Calculated properties

When C interstitial defect in the vicinity of the nitrided SiO2/4H-SiC{0001} polar-face interface (0.6 Å into the amorphous SiO2 from interface 2, the C face, (000-1), of 4H-SiC against nitrided SiO2, bonded to 1 C + 3 Si at charge +2, bonded to 1 C + 2 Si at charge -4) is calculated with DFT (r2SCAN) (remark: one site in one model; one charge is only metastable; includes a wider rearrangement of the stack; the defect moves or rebonds away from this site; the same calculation in HSE06 missed its lab check), the 0/-1 trap level above the valence band edge of 4H-SiC is 2.68 eV.